PBEsol gives a sheet of HfZrSnSe5S a ΔE_mix vs. isostructural 2D HfZrSnSe6 and 2D HfZrSnS6 of -2.270 meV/atom. rev-vdW-DF2 gives a sheet of MgPbO2 [P4mm] (1 layer) a nearest-neighbor distance averaged over all atoms of 2.143 Å, a separation of the outermost nuclei along the surface normal of 10.80 Å and a cell parameter a of 3.987 Å. PBE gives the TiPdSi2 (001) surface [No. 11] (13.7 Å slab) a theoretical VBM–CBM gap of 0.0 eV. PBE gives the (110) surface of MnCo3 [Pmmm] (4.0 Å film) (remark: doubtful: the cells may differ in a second way, such as a distortion that only some of them made, so their differences needn't come from the stated change) a work function of 4.4 eV. LDA predicts that a sheet of HfSSe [P3m1] (1 layer) (remark: doubtful) has an IP of 6.0 eV. PBEsol gives neutral antisite niobium on the zirconium sublattice in HfNbZr2O8 [No. 42] (calculated in a cell of 24 atoms) an avg. 1NN radial relaxation around the defect (+ outward, − inward) of -0.079 Å and a largest displacement magnitude among host-lattice atoms of 0.370 Å. r2SCAN predicts that the ordered Al0.5Ga0.5N (100) surface [No. 115] (11.0 Å slab) has an IP of 5.8 eV. SevenNet-0+D3(BJ) (machine-learned potential) gives ordered Sb2S0.5Se1.5Te [No. 8] a bulk modulus of 39 GPa. PET-MAD-S 1.6 (machine-learned potential) gives the ordered Hf0.25Zr0.75 (0001) surface [No. 194] (5.1 Å slab) a surface energy σ of 1.7 J m⁻². SevenNet-l3i5 (machine-learned potential) predicts that TiNbRu4Al2 [R-3m] has a VRH shear modulus G of 61.92 GPa, a Young's modulus E in the Hill approximation of 168.6 GPa, a single-crystal elastic constant C11 of 291.7 GPa, a single-crystal elastic constant C12 of 165.9 GPa, a single-crystal elastic constant C13 of 152.6 GPa and a single-crystal elastic constant C33 of 304.8 GPa. r2SCAN gives HfTi3N4 [C2/m] a DOS within ~0.2 eV of EF of 0.410 states/eV per atom. r2SCAN gives Cu5SbAsO10 [No. 1] an enthalpy of formation of -0.9 eV/atom. r2SCAN gives TiNb7N8 [Pmm2] an enthalpy of formation of -1.4 eV/atom. RPBE predicts that the Na3ScCl6 (010) surface [No. 14] (14.4 Å slab) has an E_vac − E_CBM of 3.4 eV. PBEsol gives Sc substituting for Zr in Zr2CSn MAX phase [P63/mmc] (25% Sc) a DOS within ~0.4 eV of EF of 0.367 states/eV per atom. PET-OMAD-S (machine-learned potential) gives orthorhombic caesium lead bromide [No. 62] an enthalpy of formation of -1.4 eV/atom.